DFT results

Task: estimate the GGA-PBE result for the neutral S self-interstitial in beta-NaS ((0001) biaxial strain ε = +1%, 32-atom cell, Na-rich limit) (remark: doubtful: it includes the strain energy of another functional's geometry).
Answer: formation energy E$_{f}$ 2.56 eV

Q: What does revTPSS give for a neutral Sb vacancy in ScPdSb [Imm2] (under +0.75% of biaxial strain in the (110) plane (on the ordered crystal's own axes), 24-atom cell, from the pure elements) (remark: doubtful: it includes the strain energy of another functional's geometry)?
A: The formation energy E$_{f}$ is 4.42 eV.

Q: What does GGA-PBE give for a neutral Li-site vacancy in LiIrAl$_{2}$ [Fm-3m, No. 225] (32 atoms per supercell, pure elements as reference)?
A: The formation energy E$_{f}$ is 0.66 eV.

Q: What does GGA-PBE give for a neutral Zr-site vacancy in ordered Zr$_{0.5}$Ti$_{0.5}$N [P4/mmm, No. 123] (32 atoms per supercell, pure elements as reference)?
A: The formation energy E$_{f}$ is 3.58 eV.

Task: estimate the AM05 result for a neutral Ga-site vacancy in ordered InGa$_{0.5}$Al$_{0.5}$O$_{3}$ [R3, No. 146] (40 atoms per supercell, pure elements as reference) (remark: doubtful: it includes the strain energy of another functional's geometry).
Answer: formation energy E$_{f}$ 8.96 eV

Q: What does GGA-PBE give for a neutral Cu vacancy in Zr4CuHg [P4/mmm] (24-atom cell, from the pure elements)?
A: The formation energy E$_{f}$ is 1.04 eV.

Q: What does PET-OMAD-S+D3(BJ) (machine-learned potential) give for the neutral As self-interstitial in ordered InAs$_{0.8}$Sb$_{0.2}$ [I-4, No. 82] (30 atoms per supercell, pure elements as reference)?
A: The formation energy E$_{f}$ is 2.15 eV.

Task: estimate the vdW-DF2 result for a neutral La-site vacancy in LaAgSb$_{2}$ [P4/nmm, No. 129] (32 atoms per supercell, pure elements as reference) (remark: doubtful: it includes the strain energy of another functional's geometry).
Answer: formation energy E$_{f}$ 3.85 eV

Q: What does PET-MAD-S 1.6 (machine-learned potential) give for neutral Ta on the Nb site in ordered Ta$_{0.75}$Nb$_{0.25}$C [P-6m2, No. 187] (32 atoms per supercell, pure elements as reference)?
A: The formation energy E$_{f}$ is -0.08 eV.

Q: What does PET-OMat-S (machine-learned potential) give for a neutral La-site vacancy in CaLaSn [P6$_{3}$/mmc, No. 194] (36 atoms per supercell, pure elements as reference)?
A: The formation energy E$_{f}$ is 0.65 eV.

Task: estimate the GGA-PBEsol result for a neutral Na-site vacancy (site 2 of 2) in Na$_{2}$Cd$_{3}$S$_{4}$ [P-43m, No. 215] (36 atoms per supercell, pure elements as reference).
Answer: formation energy E$_{f}$ 3.60 eV

Q: What does GGA-PBEsol give for a neutral Nb vacancy in Sr3Nb2TiO9 [P-3m1] (30-atom cell, from the pure elements)?
A: The formation energy E$_{f}$ is 6.25 eV.

Task: estimate the GGA-PBE result for a neutral Al-site vacancy in ordered Ga$_{0.5}$Al$_{0.5}$P [P3m1, No. 156] (36 atoms per supercell, pure elements as reference).
Answer: formation energy E$_{f}$ 4.87 eV

Task: estimate the PBE+D3(BJ) result for neutral Se on the S site in HfSSe [P3m1, No. 156] (27-atom supercell at +1.5% equibiaxial strain parallel to (0001), pure elements as reservoirs).
Answer: formation energy E$_{f}$ 0.54 eV

Task: estimate the GGA-PBEsol result for a neutral Mg-site vacancy (site 2 of 2) in Mg$_{6}$LuSc [P-6m2, No. 187] (24 atoms per supercell, pure elements as reference).
Answer: formation energy E$_{f}$ 1.47 eV

Task: estimate the MACE-MPA-0 (machine-learned potential) result for a neutral C interstitial in Ti3NbN4 [P4/mmm] (32-atom cell, from the pure elements).
Answer: formation energy E$_{f}$ 4.54 eV

Q: What does GGA-PBEsol give for a neutral In-on-Sb antisite in In2AsSb [P-4m2] (32-atom cell, from the pure elements) (remark: doubtful: it includes the strain energy of another functional's geometry)?
A: The formation energy E$_{f}$ is 1.28 eV.

Task: estimate the MACE-MPA-0 (machine-learned potential) result for neutral Se on the Te site (site 5 of 5) in a sheet of Bi$_{3}$Sb$_{3}$Se$_{4}$Te$_{5}$ (30 atoms per supercell, pure elements as reference).
Answer: formation energy E$_{f}$ -0.18 eV

Task: estimate the PET-MAD-S 1.6 (machine-learned potential) result for a neutral Si-site vacancy (next to 1 Si and 3 Sn) in SnSi$_{2}$ [Cm, No. 8] (30-atom host supercell, Sn-rich regime).
Answer: formation energy E$_{f}$ 2.26 eV

Q: What does GGA-PBE give for neutral Nb on the Y site (site 2 of 2) in ordered YTa$_{0.5}$Nb$_{0.5}$O$_{4}$ [P2, No. 3] (24 atoms per supercell, pure elements as reference)?
A: The formation energy E$_{f}$ is 5.37 eV.

Q: What does GGA-PBE give for a neutral Zn-site vacancy (site 3 of 3) in ordered Mg$_{0.25}$Zn$_{0.75}$O [Pm, No. 6] (32 atoms per supercell, pure elements as reference)?
A: The formation energy E$_{f}$ is 5.56 eV.

Task: estimate the LDA result for a neutral N-site vacancy in MoN [P6$_{3}$/mmc, No. 194] (32-atom host supercell, N-rich regime) (remark: doubtful: it includes the strain energy of another functional's geometry).
Answer: formation energy E$_{f}$ 2.29 eV

Task: estimate the GGA-PBE result for the neutral O self-interstitial in Fe$_{2}$TeSO$_{8}$F$_{2}$ [C2, No. 5] (28 atoms per supercell, pure elements as reference) (remark: doubtful: it includes the strain energy of another functional's geometry).
Answer: formation energy E$_{f}$ 2.07 eV

Task: estimate the PET-MAD-S 1.6 (machine-learned potential) result for a neutral H interstitial in SrGa2H2 [P-3m1] (30-atom cell, from the pure elements).
Answer: formation energy E$_{f}$ 0.95 eV